{"formula": "the aqueous cleavage of the Si-Si bond of SiF3-SiH2F (a cluster model of silicon) by OH⁻", "case": "3 further explicit waters, etchant at 1 mol/L, an alternative to the lowest path found, associative path", "xc": "LC-ωPBE-D3(BJ)/SMD//B3LYP-D4", "remark": "this method missed its lab check; rough, as a constrained structure stands in for a saddle", "Gibbs energy barrier at 25 °C (largest rise from the reactants or any minimum reached first) [kJ/mol]": 98.3}
{"formula": "C-type yttria", "case": "Sb_Y center, charge -3, spin 1/2, on the Y site with 6 O at a mean 2.28 Å, about C2 symmetry, nucleus: Sb with 2 O at 2.15 to 2.16 Å, part of the defect and with the most spin", "xc": "PBEsol on HSE06 geometries", "remark": "this charge is never the stable one; the isotropic part lacks core polarization; in a test radical the isotropic part was over 25% off the all-electron value", "isotropic ¹²¹Sb hyperfine coupling a [MHz]": -275, "axial ¹²¹Sb hyperfine coupling b (A∥ = a + 2b) [MHz]": 370}
{"formula": "hydroxylated α-Al2O3(1-102), with 4.1 terminal OH and 4.1 bridging OH per nm², after adsorbing 6.6 HF per nm²", "case": "reaction HF(g) → HF(surface, split or whole), A = 1.22 nm² per surface cell", "xc": "RPBE//r2SCAN+rVV10", "remark": "not checked against measurements; a rebuilt layer, which a real surface needn't reach; the starting surface has a lower form", "mean reaction energy (from zero up to this coverage) [eV]": -1.33, "mean reaction energy (from 4.9 per nm² up to this coverage) [eV]": -0.82}
{"formula": "amorphous In-Ga-Zn-O (In:Ga:Zn = 10:1:1)", "case": "O atom (bonded to 3 In and 1 Zn; 2.89 Å from the defect) at interstitial H (charge -1; as H on metal; nearest metals In at 1.8 Å, In at 2.8 Å, Zn at 2.9 Å, Ga at 3.2 Å and In at 3.2 Å)", "xc": "HSE06 on r2SCAN geometries", "remark": "such values missed their lab check; a learned potential made the glass; usually not the lowest form at this charge; includes a lasting rearrangement of the glass", "quadrupole coupling C_Q of ¹⁷O [MHz]": 1.19}
{"formula": "magnesium-doped HfO2 in the polar Pca2_1 phase, Mg on 6.25% of cation sites with compensating V_O on 3.12% of O sites", "case": "(001)-oriented film at -2% biaxial strain, single Hf30Mg2O62 special quasirandom structure", "xc": "LDA", "remark": "not checked against measurements", "mean static permittivity (at fixed strain)": 21.6, "static permittivity normal to the film (at fixed strain)": 24.8, "mean optical permittivity": 5.03, "static permittivity along the long axis a (at fixed strain)": 18.5, "static permittivity along b (at fixed strain)": 21.6, "static permittivity along the polar axis c (at fixed strain)": 24.8}
{"formula": "titanium aluminide", "sg": "P4/mmm, No. 123", "case": "substrate-free layer, 1.27 nm thick, parallel to the (110) plane, Miller indices of the four-atom cell, 9-layer slab, Al-terminated on both sides, 300 K, transport along [1-10]", "xc": "PBEsol on rescaled r2SCAN geometries", "remark": "not checked against measurements; a lower magnetic state may have been missed", "ballistic conductance per width [G₀/nm]": 11.1, "ballistic conductance per cross-sectional area [×10¹⁵ S/m²]": 0.681, "ratio to the bulk's ballistic conductance per area": 0.768, "ratio to the bulk's conductivity (at the same constant relaxation time)": 0.658}
{"formula": "gaseous Mn(EtCp)(OH)", "case": "name: (ethylcyclopentadienyl)(hydroxo)manganese", "xc": "G0W0@ωB97X-D3(BJ)//ωB97X-D3(BJ)", "remark": "not checked against measurements", "binding energy of occupied level 31 (counted from the highest, with levels of like energy grouped) [eV]": 18.1, "binding energy of occupied level 32 (counted from the highest, with levels of like energy grouped) [eV]": 20.4, "binding energy of occupied level 33 (counted from the highest, with levels of like energy grouped) [eV]": 22.3, "binding energy of occupied level 34 (counted from the highest, with levels of like energy grouped) [eV]": 24.7, "binding energy of occupied level 35 (counted from the highest, with levels of like energy grouped) [eV]": 26.9, "binding energy of occupied level 36 (counted from the highest, with levels of like energy grouped) [eV]": 28.9}
{"formula": "intermediate species in the vapor-phase ligand exchange of MoI4 with BCl3 producing MoClI3 and BCl2I", "case": "triplet spin state, new bonds formed and old bonds not yet broken", "xc": "ωB97X-D3(BJ)", "entropy at 298 K and 1 bar relative to the separated reactants [J/(mol K)]": -153.0, "total Hirshfeld charge on the first reactant's atoms [e]": 0.16, "net spin population on the first reactant's atoms": 1.94}
{"formula": "ordered Ga0.875Al0.125As", "sg": "F-43m, No. 216", "case": "B_Ga center, ordered alloy, Wyckoff position 4a, coordinated by 4 As at an average distance of 2.46 Å", "xc": "HSE06", "only stable charge [e]": 0.00}
{"formula": "anatase TiO2 (I41/amd) with Sb on 3.12% of the Ti sites (9.1×10²⁰ cm⁻³)", "case": "periodic array of neutral dopants, at the undoped r2SCAN lattice, no spin-orbit coupling", "xc": "TASK on r2SCAN geometries", "remark": "not checked against measurements", "Fermi level above the conduction band edge (undoped host with as many electrons in rigid bands) [eV]": 0.302, "density of states at the Fermi level (undoped host with as many electrons in rigid bands) [per eV per cm³]": 5.5e+21}
{"formula": "reactant complex (RC) for the ligand-exchange reaction RhCl(PF3)2 + SiH(CH3)3 → RhH(PF3)2 + SiCl(CH3)3 in the gas phase", "case": "2S+1 = 1", "xc": "ωB97X-D3(BJ)", "Si-Cl distance (bond that the reaction forms) [Å]": 3.43, "Si-Cl Mayer bond order (bond that the reaction forms)": 0.03}
{"formula": "amorphous In-Ga-Zn-O (In:Ga:Zn = 1:3:2)", "case": "O atom (bonded to 2 Ga and 1 Zn; 2.96 Å from the defect) at interstitial H (charge -1; as H on metal; nearest metals Zn at 1.8 Å, In at 2.0 Å, Zn at 2.0 Å, Ga at 3.1 Å and Zn at 3.6 Å)", "xc": "HSE06 on r2SCAN geometries", "remark": "such values missed their lab check; a learned potential made the glass; usually not the lowest form at this charge; includes a lasting rearrangement of the glass", "quadrupole coupling C_Q of ¹⁷O [MHz]": 5.21}